Ge(111):H (one H per top Ge atom) after 7.2 nm⁻² of the H is displaced by Br, reaction H(surface) + 1/2 Br2(g) → Br(surface) + 1/2 H2(g), lateral cell area of 1.25 nm² | RPBE//r2SCAN+rVV10 (remark: r2SCAN+rVV10 missed its lab check on metals) | ΔEr averaged over coverage from 0 to this value -0.96 eV